Calculated properties

According to r2SCAN meta-GGA, Cu2PdH2 (P-3m1) has a cell volume per atom of 8.8 Å³ per atom.
At the r²SCAN+rVV10 level, AlSCl (Pnma) shows a cell volume per atom of 24.2 Å³ per atom.